ωB97X-D3(BJ) gives gaseous InMe(Me-amd)⁺ (singlet, cation of: (N,N'-dimethylacetamidinato)(methyl)indium) a Hirshfeld charge on the In atom of 0.86 e, a Hirshfeld charge on the methyl ligand of 0.00 e and a Hirshfeld charge on the N,N'-dimethylacetamidinato ligand of 0.14 e. LAK on r2SCAN geometries gives an O atom (bonded to 4 In at 2.14 to 2.30 Å) in amorphous oxide of In and Ga in the atomic ratio 3:1 (non-defective cell, melt-quench realization 2) (remark: such values missed their lab check; a learned potential made the glass) a quadrupole coupling C_Q of ¹⁷O of 2.28 MHz.